A neutral vacant In site in CuPt-type InGaP2 (periodic cell with 28 atoms) was studied in LAK (remark: doubtful: the moment doesn't fit the electron count, so bands are partly filled on this k-mesh), where its net spin magnetic moment per cell equals 1.192 μB and its largest local spin magnetic moment μ_spin equals 0.292 μB.
Within DFT-PBE, Ge substituting for P (site 1 of 2) in In3P2As (P3m1) (25% Ge) (remark: doubtful) is found to have a net spin magnetic moment per cell of 0.132 μB and a largest local spin magnetic moment μ_spin of 0.099 μB.
Hf substituting for Sc (site 1 of 2) in Sc2TaNbO8 (P2) (1 in 4) was studied in DFT-PBEsol, where its net spin magnetic moment per cell equals 0.999 μB and its largest local spin magnetic moment μ_spin equals 0.301 μB.
Within DFT-PBE, a neutral vacant Ti site in trigonal HfTi2Si3C6 (P31m) (periodic cell with 36 atoms) is found to have a net spin magnetic moment per cell of 1.999 μB and a largest local spin magnetic moment μ_spin of 0.226 μB.